| crystal | case | theory | remark | result |
|---|---|---|---|---|
| gas-phase dissociative electron attachment e⁻ + TaCl4(dmp) → TaCl4 + dmp⁻ | dmp: 3-dimethylaminopropyl | r2SCAN-D4//ωB97X-D3(BJ) | not checked against measurements | thermochemical onset at 0 K 3.15 eV |
| aqueous cleavage of the Si-B bond of Si(OH)3-BH3⁻ (a cluster model of boron-doped silicon) by OH⁻ | 3 extra explicit H2O, [etchant] = 1 M, dissociative mechanism | ωB97M-V/C-PCM//B3LYP-D4 | this method missed its lab check; continuum solvation is poor at so high a charge | Gibbs free energy barrier at 25 °C (largest rise from the reactants or any preceding minimum) 138.4 kJ mol⁻¹; log10 of the Eyring rate constant per bond (s⁻¹) at 25 °C and 1 M etchant -11.4 |
| the a fault with a vector of about [0.57 -0.57 0.57], which began as the antiphase boundary on (1 2 1) with displacement vector 1/2[1 -1 1] in CsCl-type ScAl | - | RPBE | not checked against measurements; it slid to another displacement vector as it relaxed | excess energy per unit area of the APB 0.398 J m-2 |
| the gas-phase dissociative ionization e⁻ + HfCl4(C2H4) → HfCl4 + C2H4⁺ + 2 e⁻ | - | PBE0-D3(BJ)//ωB97X-D3(BJ) | not checked against measurements | thermochemical onset at 0 K 10.42 eV |